DFT results

RuNb<sub>2</sub>B<sub>2</sub> (001) (P4/mnc), terminated by half a layer of Nb, with Ru beneath; r²SCAN; mean tensile surface stress (τ<sub>11</sub> + τ<sub>22</sub>)/2 4.4 N/m